## gas-phase reaction Ir(allyl)(CO)2 → Ir(allyl)(CO) + CO
PBE0-D3(BJ) results
Ir-C bond distance to the departing ligand in the reactant complex: 1.863 Å
total bond order to the leaving ligand (Wiberg-Mayer analysis): 1.05
relaxed force constant of the cleaved bond, before cleavage: 384 N/m
q<sub>Bader</sub>(leaving ligand) in the reactant: -0.16 e
vertical electronic dissociation energy (unrelaxed fragments): 293 kJ mol⁻¹

## gas-phase reaction IrCp(CO)(thf) → IrCp(thf) + CO, thf: tetrahydrofuran
PBE0-D3(BJ) results
Ir-C bond distance to the departing ligand in the reactant complex: 1.806 Å
total bond order to the leaving ligand (Wiberg-Mayer analysis): 1.37
relaxed force constant of the cleaved bond, before cleavage: 487 N/m
q<sub>Bader</sub>(leaving ligand) in the reactant: -0.34 e
vertical electronic dissociation energy (unrelaxed fragments): 339 kJ mol⁻¹

## the gas-phase reaction Ir(EtCp)(CO)2 → Ir(EtCp)(CO) + CO
PBE0-D3(BJ) results
Ir-C bond distance to the departing ligand in the reactant complex: 1.843 Å
total bond order to the leaving ligand (Wiberg-Mayer analysis): 1.13
relaxed force constant of the cleaved bond, before cleavage: 441 N/m
q<sub>Bader</sub>(leaving ligand) in the reactant: -0.19 e
vertical electronic dissociation energy (unrelaxed fragments): 325 kJ mol⁻¹

## gas-phase reaction IrCp(CO)(N2) → IrCp(N2) + CO
PBE0-D3(BJ) results
Ir-C bond distance to the departing ligand in the reactant complex: 1.835 Å
total bond order to the leaving ligand (Wiberg-Mayer analysis): 1.19
relaxed force constant of the cleaved bond, before cleavage: 442 N/m
q<sub>Bader</sub>(leaving ligand) in the reactant: -0.21 e
vertical electronic dissociation energy (unrelaxed fragments): 314 kJ mol⁻¹

## gas-phase reaction IrCl(CO)2 → IrCl(CO) + CO
PBE0-D3(BJ) results
Ir-C bond distance to the departing ligand in the reactant complex: 1.812 Å
total bond order to the leaving ligand (Wiberg-Mayer analysis): 1.22
relaxed force constant of the cleaved bond, before cleavage: 368 N/m
q<sub>Bader</sub>(leaving ligand) in the reactant: -0.07 e
vertical electronic dissociation energy (unrelaxed fragments): 306 kJ mol⁻¹

## gas-phase reaction IrCp(CO)(CNMe) → IrCp(CNMe) + CO, CNMe: methyl isocyanide
PBE0-D3(BJ) results
Ir-C bond distance to the departing ligand in the reactant complex: 1.831 Å
total bond order to the leaving ligand (Wiberg-Mayer analysis): 1.18
relaxed force constant of the cleaved bond, before cleavage: 453 N/m
q<sub>Bader</sub>(leaving ligand) in the reactant: -0.22 e
vertical electronic dissociation energy (unrelaxed fragments): 336 kJ mol⁻¹